Formula & System & Functional & Remark & Result \\
\hline
a free-standing (110) film of 8 cation layers cut from polar orthorhombic (Pca21) HfO2 & polar axis c, bare & one-shot HSE06 on r2SCAN+rVV10 orbitals and geometries & this method missed its lab check; the k-mesh can miss a band edge & ionisation energy (from the bulk band edge, mean of both faces) 6.99 eV \\
freestanding ZrO₂ membrane with (011) faces and 8 cation layers, derived from the monoclinic P21/c polymorph & NH substituted for O on both faces, 1 per face per 38 Å² cell & one-shot HSE06 on r2SCAN+rVV10 orbitals and geometries & not checked against measurements; sensitive to the arrangement of H; the k-mesh can miss a band edge & ionisation energy (mean of both faces) 6.70 eV; electron affinity (mean of both faces) 1.69 eV; computed band gap (counting any surface states) 5.02 eV \\
a free-standing (-101) film of 10 cation layers cut from monoclinic (P21/c) Hf0.5Zr0.5O2 & Hf and Zr in alternate planes, bare & one-shot HSE06 on r2SCAN+rVV10 orbitals and geometries & not checked against measurements; the k-mesh can miss a band edge & ionisation energy (mean of both faces) 7.64 eV; electron affinity (mean of both faces) 2.05 eV; computed band gap (counting any surface states) 5.59 eV \\